Calculated properties

| formula | space group | method | net magnetic moment [μB per atom] |
|---|---|---|---|
| FeRuTa2O8 | Imm2 | r2SCAN+U | 0.00 |
| Tl4Pb3Se5 | R-3m, No. 166 | r2SCAN+rVV10 | 0.00 |